- Cs$_3$HBr$_2$ (No. 187), (11-20) facet, thickness t = 9.8 Å: PBE electron affinity 1.3 eV
- Sb2S2Te (C2/m): LDA volume 25 Å³ per atom
- WMoSSe$_3$ (No. 8), neutral W$_{Mo}$ (next to 3 S and 3 Se), supercell size: 24 atoms: GFN1-xTB (tight binding) calculated widest gap near the Fermi level 1.369 eV, calculated gap between filled and empty levels 1.369 eV
- α-CaAlF$_5$, neutral O$_{i}$, supercell size: 28 atoms, reference: pure elements: PBEsol (remark: doubtful: it includes the strain energy of another functional's geometry) defect formation energy 2.6 eV
- NbAsO$_5$ (No. 129): PBE lattice constant a 6.755 Å, density 4.308 g/cm³, mean distance to the nearest neighbour 1.719 Å, mean distance from Nb to its 5 nearest neighbours 1.945 Å
- BaSrTi$_2$O$_6$ (No. 160): WC calculated widest gap near the Fermi level 2.087 eV, calculated gap between filled and empty levels 2.087 eV [measured: Ba0.5Sr0.5TiO3 (alloy, Pm-3m): optical gap = 3.96 eV (film)]
- delta-AuSn (P63/mmc), neutral Au vacancy, 32-atom cell: TPSS (remark: doubtful) density of states within about 0.4 eV of the Fermi level 0.332 states/eV per atom
- TaNbN (No. 157), O$_{N}$ (site 1 of 2), 1/9 substitution: r²SCAN substitution energy -0.5 eV
- In2SeS (R3m), sheet, 3 layers: r2SCAN+D3(BJ) cleavage energy 0.3 J/m²
- TiN, (110) facet, thickness t = 9.0 Å: PBE mean distance to the nearest neighbour 2.049 Å, distance between the film's outermost nuclei 7.442 Å, shortest distance between two atoms 1.992 Å
- AgCuIn$_4$ (No. 97), (100) facet, thickness t = 13.8 Å: vdW-DF2 density of states within about 0.2 eV of the Fermi level 0.461 states/eV per atom
- fcc Co: LAK net moment 1.8 μB per atom [measured: saturation moment per atom = 1.7 μB (fcc, approximate value)]
- ScTaFeCo (No. 99): PBE net moment 0.3 μB per atom
- calcite-type GaBO3 (R-3c), Sn substituting for Ga, 1 in 8: PBEsol substitution energy 2.6 eV
- Co2PtAl (Pmmm), (110) surface, 6.4 Å film: PBE work function 4.7 eV
- Li$_2$AgAl (No. 216), (110) facet, thickness t = 11.0 Å: rSCAN work function 3.9 eV
- H2NiO2 (P-3m1), sheet, 1 layer: rev-vdW-DF2 mean electron mass 0.72 electron masses
- TiMo$_3$Al$_2$C$_2$ (No. 156), neutral Al$_{Mo}$ (site 2 of 3), supercell size: 32 atoms: PBEsol density of states within about 0.4 eV of the Fermi level 0.471 states/eV per atom
- zinc blende GaN (No. 216), (110) facet, thickness t = 8.0 Å: PBEsol electron affinity 4.2 eV [measured: GaN (P63mc): electron affinity = 4.11 eV]
- In$_2$GaAlN$_4$ (No. 156), (11-20) facet, thickness t = 5.1 Å: r2SCAN+D3(BJ) calculated band gap 0.9 eV
- GaAl$_3$As$_3$Bi (No. 160), neutral V$_{Ga}$, supercell size: 32 atoms: r2SCAN+rVV10 (remark: doubtful: the moment doesn't fit the electron count, so bands are partly filled on this k-mesh) calculated widest gap near the Fermi level 0.492 eV, calculated gap between filled and empty levels 0.000 eV
- half-Heusler LiAlGe: PBEsol density of states within about 0.4 eV of the Fermi level 0.043 states/eV per atom
- AlTaO$_4$, (001) surface slab, with a thickness of about 10 Å: HSEsol ionization potential 8.0 eV
- Pd$_2$Ni$_5$ (No. 12), (100) facet, thickness t = 8.0 Å: PBEsol net moment 0.6 μB per atom